We ran transition-state theory on HSE06-D3(BJ)//r2SCAN+rVV10 on the reaction Mo(CO)6 → Mo(CO)5* + CO at a full inhibitor layer of hexafluoroacetylacetone (enol) (bound by Hhfac + NH2* → C5HO2F6* + NH3; 1.7 per nm²), less one molecule per cell, on amorphous Si3N4 with 4.3 NH2 and 4.3 NH per nm² (1.16 nm² cell, gas at 10 Pa) (remark: not checked against measurements; its edge-sharing tetrahedra may be unusually reactive; one patch of a glass that a learned potential made; the slab has a lower form; with estimated vibrations) and found that its log10 of the site-normalised net rate (s⁻¹) at 150 °C, parallel reactions not considered is -10.9, its log10 of the site-normalised net rate (s⁻¹) at 250 °C, parallel reactions not considered is -8.9 and its log10 of the site-normalised net rate (s⁻¹) at 350 °C, parallel reactions not considered is -7.5. We ran transition-state theory on rev-vdW-DF2//r2SCAN+rVV10 on the reaction RuCp2 → Ru(C5H5)* + C5H5* (RuCp2 = bis(cyclopentadienyl)ruthenium) on Cu2O(100) with 5.6 bridging OH per nm² (a model of copper's native oxide) (1.43 nm² cell, gas at 10 Pa) (remark: this method missed its lab check on sticking probabilities; the product can fall back, so it assumes a further step that takes 1 s; with estimated vibrations) and found that its log10 of the site-normalised net rate (s⁻¹) at 150 °C, parallel reactions not considered is -36.0, its log10 of the site-normalised net rate (s⁻¹) at 250 °C, parallel reactions not considered is -31.6, its log10 of the site-normalised net rate (s⁻¹) at 350 °C, parallel reactions not considered is -28.6 and its log10 of the site-normalised net rate (s⁻¹) at 450 °C, parallel reactions not considered is -26.4. We ran transition-state theory on r2SCAN+rVV10 on the reaction [CHO2]* + Ru(tmm)(CO)3 → [CHO2]Ru(tmm)(CO)2* + CO (Ru(tmm)(CO)3 = tricarbonyl(trimethylenemethane)ruthenium) at a full inhibitor layer of HCOOH (bound by HCOOH + OH* → CHO2* + H2O; 4.1 per nm²) on OH-terminated amorphous SiO$_2$ (4.1 OH nm⁻²) (1.45 nm² cell, gas at 10 Pa) (remark: not checked against measurements; an unconfirmed saddle; one patch of a glass that a learned potential made; the separated products may be too high; the slab has a lower form; with estimated vibrations) and found that its log10 of the site-normalised net rate (s⁻¹) at 150 °C, parallel reactions not considered is -18.9, its log10 of the site-normalised net rate (s⁻¹) at 250 °C, parallel reactions not considered is -15.6 and its log10 of the site-normalised net rate (s⁻¹) at 350 °C, parallel reactions not considered is -13.4. We ran transition-state theory on optB88-vdW//r2SCAN+rVV10 on the reaction Ru(C6H6)(chd) → Ru(C6H6)* + chd* (Ru(C6H6)(chd) = (benzene)(1,3-cyclohexadiene)ruthenium) on bare Mo(110) (1.12 nm² cell, gas at 10 Pa) (remark: r2SCAN+rVV10 missed its lab check on sticking probabilities; crowded by its periodic images; from a constrained structure, not a true saddle; the adsorbed molecule has a nearly broken bond; the product can fall back, so it assumes a further step that takes 1 s; with estimated vibrations) and found that its log10 of the site-normalised net rate (s⁻¹) at 150 °C, parallel reactions not considered is 0.6, its log10 of the site-normalised net rate (s⁻¹) at 250 °C, parallel reactions not considered is 0.8, its log10 of the site-normalised net rate (s⁻¹) at 350 °C, parallel reactions not considered is 0.9 and its log10 of the site-normalised net rate (s⁻¹) at 450 °C, parallel reactions not considered is 1.0. We ran transition-state theory on rev-vdW-DF2//r2SCAN+rVV10 on the reaction O-H* + MoCl5 → O-MoCl4* + HCl at a full inhibitor layer of butyl(dimethylamino)dimethylsilane (bound by SiMe2(nBu)(NMe2) + H* → SiC6H15* + C2H7N; 2.7 per nm²), less one molecule per cell, on OH-terminated amorphous Al$_2$O$_3$ (7.2 OH nm⁻²) (1.11 nm² cell, gas at 10 Pa) (remark: not checked against measurements; an unconfirmed saddle; one patch of a glass that a learned potential made; the reference layer relaxed to a lower form; the separated products may be too high; the slab has a lower form; with estimated vibrations) and found that its log10 of the site-normalised net rate (s⁻¹) at 250 °C, parallel reactions not considered is -2.6, its log10 of the site-normalised net rate (s⁻¹) at 400 °C, parallel reactions not considered is -2.4 and its log10 of the site-normalised net rate (s⁻¹) at 550 °C, parallel reactions not considered is -2.2. When the reaction C5H13O2Si* + H2 → C5H14O2Si + H* at a full inhibitor layer of trimethoxy(propyl)silane (bound by Si(nPr)(OMe)3 + H* → SiC5H13O2* + CH4O; 2.5 per nm²) on amorphous HfO2 with 6.7 OH per nm² (1.19 nm² cell, gas at 10 Pa) is calculated with transition-state theory on r2SCAN+rVV10 (remark: this method missed its lab check on layers' densities and losses; a higher saddle may lie on the way; one patch of a glass that a learned potential made; the loss may only thin the layer; the reference surface relaxed to a lower form), the log10 of the site-normalised net rate (s⁻¹) at 150 °C, parallel reactions not considered is -21.3, the log10 of the site-normalised net rate (s⁻¹) at 250 °C, parallel reactions not considered is -16.9, the log10 of the site-normalised net rate (s⁻¹) at 350 °C, parallel reactions not considered is -13.9 and the log10 of the site-normalised net rate (s⁻¹) at 450 °C, parallel reactions not considered is -11.8. We ran transition-state theory on ωB97M-V//r2SCAN+rVV10 on the reaction Si(nPr)(OMe)3 → Si(nPr)(OMe)2* + OMe* (Si(nPr)(OMe)3 = trimethoxy(propyl)silane) on amorphous Ta2O5 with 4.7 OH per nm² (1.27 nm² cell, gas at 10 Pa) (remark: r2SCAN+rVV10 missed its lab check on sticking probabilities; one patch of a glass that a learned potential made; the product can fall back, so it assumes a further step that takes 1 s; the slab has a lower form) and found that its log10 of the site-normalised net rate (s⁻¹) at 150 °C, parallel reactions not considered is -1.3, its log10 of the site-normalised net rate (s⁻¹) at 250 °C, parallel reactions not considered is -2.6, its log10 of the site-normalised net rate (s⁻¹) at 350 °C, parallel reactions not considered is -4.8 and its log10 of the site-normalised net rate (s⁻¹) at 450 °C, parallel reactions not considered is -6.5. When the reaction HexSH → C6H13S* + H* (by S-H scission; HexSH = hexanethiol) on clean Ru(0001) (1.01 nm² cell, gas at 10 Pa) is calculated with transition-state theory on rev-vdW-DF2//r2SCAN+rVV10 (remark: this method missed its lab check on sticking probabilities; a lower path may exist; with estimated vibrations), the log10 of the site-normalised net rate (s⁻¹) at 150 °C, parallel reactions not considered is 4.4, the log10 of the site-normalised net rate (s⁻¹) at 250 °C, parallel reactions not considered is 4.3, the log10 of the site-normalised net rate (s⁻¹) at 350 °C, parallel reactions not considered is 4.3 and the log10 of the site-normalised net rate (s⁻¹) at 450 °C, parallel reactions not considered is 4.3. When the reaction RuO4 → RuO3* + O* at a full inhibitor layer of isopropanol (bound by iPrOH → C3H7O* + ½ H2; 5.0 per nm²), less one molecule per cell, on clean TiN(100) surface (1.78 nm² cell, gas at 10 Pa) is calculated with transition-state theory on r2SCAN+rVV10 (remark: not checked against measurements; from a constrained structure, not a true saddle; its electronic state is in doubt; other bonds change too; with estimated vibrations), the log10 of the site-normalised net rate (s⁻¹) at 150 °C, parallel reactions not considered is 4.3, the log10 of the site-normalised net rate (s⁻¹) at 250 °C, parallel reactions not considered is 4.3 and the log10 of the site-normalised net rate (s⁻¹) at 350 °C, parallel reactions not considered is 4.2. We ran transition-state theory on r2SCAN+rVV10 on the reaction SiMe2(nOct)(NMe2) → C12H28NSi* + H* (by C-H scission; SiMe2(nOct)(NMe2) = (dimethylamino)dimethyl(octyl)silane) on clean W(110) (1.48 nm² cell, gas at 10 Pa) (remark: this method missed its lab check on sticking probabilities; crowded by its periodic images) and found that its log10 of the site-normalised net rate (s⁻¹) at 150 °C, parallel reactions not considered is 4.2, its log10 of the site-normalised net rate (s⁻¹) at 250 °C, parallel reactions not considered is 4.2, its log10 of the site-normalised net rate (s⁻¹) at 350 °C, parallel reactions not considered is 4.2 and its log10 of the site-normalised net rate (s⁻¹) at 450 °C, parallel reactions not considered is 4.1. We ran transition-state theory on r2SCAN+rVV10 on the reaction [C5H4N]* + Ru(dmbd)(CO)3 → [C5H4N]Ru(dmbd)(CO)2* + CO (Ru(dmbd)(CO)3 = tricarbonyl(2,3-dimethylbutadiene)ruthenium) at a full inhibitor layer of pyridine (bound by pyridine → C5H4N* + ½ H2; 4.7 per nm²) on clean Cu(111) (1.48 nm² cell, gas at 10 Pa) (remark: not checked against measurements; from a constrained structure, not a true saddle; the final products' energy is unknown; with estimated vibrations) and found that its log10 of the site-normalised net rate (s⁻¹) at 150 °C, parallel reactions not considered is -35.9, its log10 of the site-normalised net rate (s⁻¹) at 250 °C, parallel reactions not considered is -29.7 and its log10 of the site-normalised net rate (s⁻¹) at 350 °C, parallel reactions not considered is -25.5. When the reaction Hf(NO3)4 → HfN4O12* (with its ring open) on clean Co(0001) (0.84 nm² cell, gas at 10 Pa) is calculated with transition-state theory on optB88-vdW//r2SCAN+rVV10 (remark: r2SCAN+rVV10 missed its lab check on sticking probabilities; a lower path may exist; a lower, reacted state exists), the log10 of the site-normalised net rate (s⁻¹) at 150 °C, parallel reactions not considered is 4.1, the log10 of the site-normalised net rate (s⁻¹) at 250 °C, parallel reactions not considered is 4.0, the log10 of the site-normalised net rate (s⁻¹) at 350 °C, parallel reactions not considered is 4.0 and the log10 of the site-normalised net rate (s⁻¹) at 450 °C, parallel reactions not considered is 4.0.